Zr$_{2}$Co$_{2}$Ga (C2/c) by r²SCAN → orbital-resolved DOS at E$_{F}$ for Zr 4d (eV⁻¹ per Zr atom) 0.70, orbital-resolved DOS at E$_{F}$ for Co 3d (eV⁻¹ per Co atom) 0.38, orbital-resolved DOS at E$_{F}$ for Ga 4s (eV⁻¹ per Ga atom) 0.029, orbital-resolved DOS at E$_{F}$ for Ga 4p (eV⁻¹ per Ga atom) 0.25
TaNb$_{2}$MoCo$_{2}$ (Fmm2) by r²SCAN → orbital-resolved DOS at E$_{F}$ for Ta 5d (eV⁻¹ per Ta atom) 0.67, orbital-resolved DOS at E$_{F}$ for Nb 4d (eV⁻¹ per Nb atom) 0.81, orbital-resolved DOS at E$_{F}$ for Mo 4d (eV⁻¹ per Mo atom) 0.90, orbital-resolved DOS at E$_{F}$ for Co 3d (eV⁻¹ per Co atom) 0.53
K2URuO6 (Fm-3m) by r²SCAN → orbital-resolved DOS at E$_{F}$ for U 6d (eV⁻¹ per U atom) 0.023, orbital-resolved DOS at E$_{F}$ for U 5f (eV⁻¹ per U atom) 0.67, orbital-resolved DOS at E$_{F}$ for Ru 4d (eV⁻¹ per Ru atom) 1.23, orbital-resolved DOS at E$_{F}$ for O 2p (eV⁻¹ per O atom) 0.072
BaZnSi2 (Pnma) by r²SCAN → orbital-resolved DOS at E$_{F}$ for Ba 5d (eV⁻¹ per Ba atom) 0.17, orbital-resolved DOS at E$_{F}$ for Zn 3d (eV⁻¹ per Zn atom) 0.005, orbital-resolved DOS at E$_{F}$ for Si 3p (eV⁻¹ per Si atom) 0.14
Pd$_{12}$Au$_{6}$Sb (R$\bar{3}$) by r²SCAN → orbital-resolved DOS at E$_{F}$ for Pd 4d (eV⁻¹ per Pd atom) 0.68, orbital-resolved DOS at E$_{F}$ for Au 5d (eV⁻¹ per Au atom) 0.14, orbital-resolved DOS at E$_{F}$ for Sb 5s (eV⁻¹ per Sb atom) 0.14, orbital-resolved DOS at E$_{F}$ for Sb 5p (eV⁻¹ per Sb atom) 0.39
V$_{3}$NiAu (I4mm) by r²SCAN → orbital-resolved DOS at E$_{F}$ for V 3d (eV⁻¹ per V atom) 0.92, orbital-resolved DOS at E$_{F}$ for Ni 3d (eV⁻¹ per Ni atom) 0.57, orbital-resolved DOS at E$_{F}$ for Au 5d (eV⁻¹ per Au atom) 0.11
Y$_{5}$IrPd$_{4}$ (P4/mmm) by r²SCAN → orbital-resolved DOS at E$_{F}$ for Y 4d (eV⁻¹ per Y atom) 0.55, orbital-resolved DOS at E$_{F}$ for Ir 5d (eV⁻¹ per Ir atom) 0.74, orbital-resolved DOS at E$_{F}$ for Pd 4d (eV⁻¹ per Pd atom) 0.16
Mg2Pt9Ga (P4/mmm) by r²SCAN → orbital-resolved DOS at E$_{F}$ for Pt 5d (eV⁻¹ per Pt atom) 0.85, orbital-resolved DOS at E$_{F}$ for Ga 4s (eV⁻¹ per Ga atom) 0.12, orbital-resolved DOS at E$_{F}$ for Ga 4p (eV⁻¹ per Ga atom) 0.15
RhInSn (F-43m) by r²SCAN → orbital-resolved DOS at E$_{F}$ for Rh 4d (eV⁻¹ per Rh atom) 0.52, orbital-resolved DOS at E$_{F}$ for In 5s (eV⁻¹ per In atom) 0.062, orbital-resolved DOS at E$_{F}$ for In 5p (eV⁻¹ per In atom) 0.30, orbital-resolved DOS at E$_{F}$ for Sn 5s (eV⁻¹ per Sn atom) 0.066, orbital-resolved DOS at E$_{F}$ for Sn 5p (eV⁻¹ per Sn atom) 0.40
Sr3Zn4Ga2 (C2/m) by r²SCAN → orbital-resolved DOS at E$_{F}$ for Sr 4d (eV⁻¹ per Sr atom) 0.60, orbital-resolved DOS at E$_{F}$ for Zn 3d (eV⁻¹ per Zn atom) 0.011, orbital-resolved DOS at E$_{F}$ for Ga 4s (eV⁻¹ per Ga atom) 0.020, orbital-resolved DOS at E$_{F}$ for Ga 4p (eV⁻¹ per Ga atom) 1.11
Ca$_{2}$La$_{4}$Sb$_{3}$O$_{2}$ (I4/mmm) by r²SCAN+rVV10 → orbital-resolved DOS at E$_{F}$ for Ca 3d (eV⁻¹ per Ca atom) 0.036, orbital-resolved DOS at E$_{F}$ for La 5d (eV⁻¹ per La atom) 0.53, orbital-resolved DOS at E$_{F}$ for La 4f (eV⁻¹ per La atom) 0.063, orbital-resolved DOS at E$_{F}$ for Sb 5s (eV⁻¹ per Sb atom) 0.001, orbital-resolved DOS at E$_{F}$ for Sb 5p (eV⁻¹ per Sb atom) 0.034, orbital-resolved DOS at E$_{F}$ for O 2p (eV⁻¹ per O atom) 0.014
Mn$_{5}$Rh$_{6}$Sb (Immm) by r²SCAN → orbital-resolved DOS at E$_{F}$ for Mn 3d (eV⁻¹ per Mn atom) 0.45, orbital-resolved DOS at E$_{F}$ for Rh 4d (eV⁻¹ per Rh atom) 0.45, orbital-resolved DOS at E$_{F}$ for Sb 5s (eV⁻¹ per Sb atom) 0.026, orbital-resolved DOS at E$_{F}$ for Sb 5p (eV⁻¹ per Sb atom) 0.12
LaPtAl$_{2}$Ge (I4mm) by r²SCAN → orbital-resolved DOS at E$_{F}$ for La 5d (eV⁻¹ per La atom) 0.36, orbital-resolved DOS at E$_{F}$ for La 4f (eV⁻¹ per La atom) 0.064, orbital-resolved DOS at E$_{F}$ for Pt 5d (eV⁻¹ per Pt atom) 0.11, orbital-resolved DOS at E$_{F}$ for Al 3p (eV⁻¹ per Al atom) 0.19, orbital-resolved DOS at E$_{F}$ for Ge 4s (eV⁻¹ per Ge atom) 0.013, orbital-resolved DOS at E$_{F}$ for Ge 4p (eV⁻¹ per Ge atom) 0.15
RhPd$_{3}$Ge$_{2}$ (Pmc2$_{1}$) by r²SCAN → orbital-resolved DOS at E$_{F}$ for Pd 4d (eV⁻¹ per Pd atom) 0.15, orbital-resolved DOS at E$_{F}$ for Rh 4d (eV⁻¹ per Rh atom) 0.51, orbital-resolved DOS at E$_{F}$ for Ge 4s (eV⁻¹ per Ge atom) 0.035, orbital-resolved DOS at E$_{F}$ for Ge 4p (eV⁻¹ per Ge atom) 0.21
SrAu$_{5}$Al$_{3}$ (Cmcm) by r²SCAN → orbital-resolved DOS at E$_{F}$ for Sr 4d (eV⁻¹ per Sr atom) 0.42, orbital-resolved DOS at E$_{F}$ for Au 5d (eV⁻¹ per Au atom) 0.086, orbital-resolved DOS at E$_{F}$ for Al 3p (eV⁻¹ per Al atom) 0.48
LuIn$_{2}$Sn (P4/mmm) by r²SCAN → orbital-resolved DOS at E$_{F}$ for Lu 5d (eV⁻¹ per Lu atom) 0.51, orbital-resolved DOS at E$_{F}$ for Lu 4f (eV⁻¹ per Lu atom) 0.002, orbital-resolved DOS at E$_{F}$ for In 5s (eV⁻¹ per In atom) 0.095, orbital-resolved DOS at E$_{F}$ for In 5p (eV⁻¹ per In atom) 0.29, orbital-resolved DOS at E$_{F}$ for Sn 5s (eV⁻¹ per Sn atom) 0.088, orbital-resolved DOS at E$_{F}$ for Sn 5p (eV⁻¹ per Sn atom) 0.27
Sr$_{5}$Ni$_{2}$Zn$_{5}$ (C2/m) by r²SCAN → orbital-resolved DOS at E$_{F}$ for Sr 4d (eV⁻¹ per Sr atom) 0.78, orbital-resolved DOS at E$_{F}$ for Ni 3d (eV⁻¹ per Ni atom) 0.42, orbital-resolved DOS at E$_{F}$ for Zn 3d (eV⁻¹ per Zn atom) 0.006
GdNiCuSi$_{2}$ (I$\bar{4}$m2) by r²SCAN → orbital-resolved DOS at E$_{F}$ for Gd 5d (eV⁻¹ per Gd atom) 0.39, orbital-resolved DOS at E$_{F}$ for Gd 4f (eV⁻¹ per Gd atom) 0.034, orbital-resolved DOS at E$_{F}$ for Ni 3d (eV⁻¹ per Ni atom) 0.45, orbital-resolved DOS at E$_{F}$ for Cu 3d (eV⁻¹ per Cu atom) 0.11, orbital-resolved DOS at E$_{F}$ for Si 3p (eV⁻¹ per Si atom) 0.25
La$_{2}$YTe$_{3}$ (Immm) by r²SCAN+rVV10 → orbital-resolved DOS at E$_{F}$ for La 5d (eV⁻¹ per La atom) 1.00, orbital-resolved DOS at E$_{F}$ for La 4f (eV⁻¹ per La atom) 0.24, orbital-resolved DOS at E$_{F}$ for Y 4d (eV⁻¹ per Y atom) 0.86, orbital-resolved DOS at E$_{F}$ for Te 5s (eV⁻¹ per Te atom) 0.007, orbital-resolved DOS at E$_{F}$ for Te 5p (eV⁻¹ per Te atom) 0.075
Ti2Sb (Pnma) by r²SCAN → orbital-resolved DOS at E$_{F}$ for Ti 3d (eV⁻¹ per Ti atom) 1.01, orbital-resolved DOS at E$_{F}$ for Sb 5s (eV⁻¹ per Sb atom) 0.006, orbital-resolved DOS at E$_{F}$ for Sb 5p (eV⁻¹ per Sb atom) 0.063
Y$_{3}$Zr$_{2}$Sb$_{3}$ (P6$_{3}$/mcm) by r²SCAN+rVV10 → orbital-resolved DOS at E$_{F}$ for Y 4d (eV⁻¹ per Y atom) 0.52, orbital-resolved DOS at E$_{F}$ for Zr 4d (eV⁻¹ per Zr atom) 0.97, orbital-resolved DOS at E$_{F}$ for Sb 5s (eV⁻¹ per Sb atom) 0.009, orbital-resolved DOS at E$_{F}$ for Sb 5p (eV⁻¹ per Sb atom) 0.085
Ni$_{3}$Zn$_{2}$Ga (P4/mmm) by r²SCAN → orbital-resolved DOS at E$_{F}$ for Ni 3d (eV⁻¹ per Ni atom) 0.56, orbital-resolved DOS at E$_{F}$ for Zn 3d (eV⁻¹ per Zn atom) 0.010, orbital-resolved DOS at E$_{F}$ for Ga 4s (eV⁻¹ per Ga atom) 0.036, orbital-resolved DOS at E$_{F}$ for Ga 4p (eV⁻¹ per Ga atom) 0.30
MgAg$_{5}$ (P$\bar{6}$2m) by r²SCAN → orbital-resolved DOS at E$_{F}$ for Ag 4d (eV⁻¹ per Ag atom) 0.033
Fe$_{3}$Co (Cmmm) by r²SCAN → orbital-resolved DOS at E$_{F}$ for Fe 3d (eV⁻¹ per Fe atom) 0.34, orbital-resolved DOS at E$_{F}$ for Co 3d (eV⁻¹ per Co atom) 0.22
Chevrel-phase PuMo$_{6}$Se$_{8}$ (R$\bar{3}$) by r²SCAN → orbital-resolved DOS at E$_{F}$ for Pu 6d (eV⁻¹ per Pu atom) 0.14, orbital-resolved DOS at E$_{F}$ for Pu 5f (eV⁻¹ per Pu atom) 0.79, orbital-resolved DOS at E$_{F}$ for Mo 4d (eV⁻¹ per Mo atom) 0.72, orbital-resolved DOS at E$_{F}$ for Se 4p (eV⁻¹ per Se atom) 0.24
Nb2NiZn3 (P63/mmc) by r²SCAN → orbital-resolved DOS at E$_{F}$ for Nb 4d (eV⁻¹ per Nb atom) 1.29, orbital-resolved DOS at E$_{F}$ for Ni 3d (eV⁻¹ per Ni atom) 0.74, orbital-resolved DOS at E$_{F}$ for Zn 3d (eV⁻¹ per Zn atom) 0.023
TiNi$_{5}$Ga$_{2}$ (I4/mmm) by r²SCAN → orbital-resolved DOS at E$_{F}$ for Ti 3d (eV⁻¹ per Ti atom) 0.26, orbital-resolved DOS at E$_{F}$ for Ni 3d (eV⁻¹ per Ni atom) 0.26, orbital-resolved DOS at E$_{F}$ for Ga 4s (eV⁻¹ per Ga atom) 0.018, orbital-resolved DOS at E$_{F}$ for Ga 4p (eV⁻¹ per Ga atom) 0.20
Nb$_{3}$Fe$_{8}$Ni (R3m) by r²SCAN → orbital-resolved DOS at E$_{F}$ for Nb 4d (eV⁻¹ per Nb atom) 1.37, orbital-resolved DOS at E$_{F}$ for Fe 3d (eV⁻¹ per Fe atom) 0.65, orbital-resolved DOS at E$_{F}$ for Ni 3d (eV⁻¹ per Ni atom) 1.21
NaBa$_{3}$PdO$_{6}$ (R$\bar{3}$c) by r²SCAN → orbital-resolved DOS at E$_{F}$ for Ba 5d (eV⁻¹ per Ba atom) 0.076, orbital-resolved DOS at E$_{F}$ for Pd 4d (eV⁻¹ per Pd atom) 1.60, orbital-resolved DOS at E$_{F}$ for O 2p (eV⁻¹ per O atom) 0.74
La$_{2}$MgIr$_{4}$Ge$_{3}$ (P$\bar{4}$m2) by r²SCAN → orbital-resolved DOS at E$_{F}$ for La 5d (eV⁻¹ per La atom) 0.89, orbital-resolved DOS at E$_{F}$ for La 4f (eV⁻¹ per La atom) 0.11, orbital-resolved DOS at E$_{F}$ for Ir 5d (eV⁻¹ per Ir atom) 0.50, orbital-resolved DOS at E$_{F}$ for Ge 4s (eV⁻¹ per Ge atom) 0.050, orbital-resolved DOS at E$_{F}$ for Ge 4p (eV⁻¹ per Ge atom) 0.53
YPd$_{4}$Al$_{8}$ (I4/mmm) by r²SCAN → orbital-resolved DOS at E$_{F}$ for Y 4d (eV⁻¹ per Y atom) 0.60, orbital-resolved DOS at E$_{F}$ for Pd 4d (eV⁻¹ per Pd atom) 0.17, orbital-resolved DOS at E$_{F}$ for Al 3p (eV⁻¹ per Al atom) 0.18
HfVAs (Pnma) by r²SCAN → orbital-resolved DOS at E$_{F}$ for Hf 5d (eV⁻¹ per Hf atom) 0.38, orbital-resolved DOS at E$_{F}$ for V 3d (eV⁻¹ per V atom) 0.61, orbital-resolved DOS at E$_{F}$ for As 4s (eV⁻¹ per As atom) 0.007, orbital-resolved DOS at E$_{F}$ for As 4p (eV⁻¹ per As atom) 0.057